According to LDA (VWN), a sheet of Ce2TeI2 (space group R-3m) (2 layers) has a density of states within about 0.2 eV of the Fermi level of 3.394 states/eV per atom, a spin polarisation near the Fermi level of 83.49 % and a largest spin moment on one atom of 1.018 μB.

According to r2SCAN+rVV10, a sheet of GeIn2Te4 (space group R3m) (2 layers) has a density of states within about 0.2 eV of the Fermi level of 0.221 states/eV per atom.

According to DFT (PBE), a (010)-cut slab of PtSi$_2$Ti (slab thickness of about 9 Å, indexed in the ordered cell, Si atoms nearest the surface replaced with Al) has a density of states within about 0.2 eV of the Fermi level of 0.600 states/eV per atom.

At the r2SCAN meta-GGA level, hexagonal NbSi$_2$ (0001) (8.8-Å-thick slab) shows a density of states within about 0.2 eV of the Fermi level of 0.732 states/eV per atom.

According to WC, BiIn (space group P4/nmm, No. 129) (remark: doubtful) has a density of states within about 0.2 eV of the Fermi level of 0.294 states/eV per atom.

At the DFT (PBE) level, CN$_3$Zr$_4$ (010) (space group C2/m, No. 12) (4.9-Å-thick slab) shows a density of states within about 0.2 eV of the Fermi level of 0.433 states/eV per atom.

According to DFT (PBE), NbSi$_4$Ti (110) (space group F222, No. 22) (6.2-Å-thick slab) has a density of states within about 0.2 eV of the Fermi level of 0.649 states/eV per atom.

According to LDA (VWN), ordered TiSi$_{0.5}$Ge$_{0.5}$ (100) (space group Pmn2$_1$, No. 31) (9.2-Å-thick slab) has a density of states within about 0.2 eV of the Fermi level of 0.621 states/eV per atom.

According to optB88-vdW, CoGeNiSi (001) (space group P2$_1$/m, No. 11) (17.8-Å-thick slab) has a density of states within about 0.2 eV of the Fermi level of 0.564 states/eV per atom.

According to DFT-LDA, Ru3Co (space group C2/m) has a density of states within about 0.2 eV of the Fermi level of 1.049 states/eV per atom.

According to PBE+D3(BJ), NaCl-type AlAs (001) (13.1-Å-thick slab) has a density of states within about 0.2 eV of the Fermi level of 0.416 states/eV per atom.

According to r2SCAN+D3(BJ), a two-dimensional structure of MoNbSe$_4$ (space group Cm, No. 8) (2-layer) has a density of states within about 0.2 eV of the Fermi level of 0.550 states/eV per atom.

According to DFT-LDA, orthorhombic B$_2$Mo$_2$Ni (010) (9.0-Å-thick slab) has a density of states within about 0.2 eV of the Fermi level of 0.470 states/eV per atom.

According to DFT (PBE), epsilon-NTi$_2$ (100) (12.4-Å-thick slab) has a density of states within about 0.2 eV of the Fermi level of 0.898 states/eV per atom.

At the DFT (PBEsol) level, PbSiSn$_2$ (space group R3m, No. 160) shows a density of states within about 0.2 eV of the Fermi level of 0.126 states/eV per atom.

At the vdW-DF-cx level, a (001)-cut slab of MoPt (~10 Å thick ({10-10} of the parent hexagonal lattice)) shows a density of states within about 0.2 eV of the Fermi level of 0.919 states/eV per atom.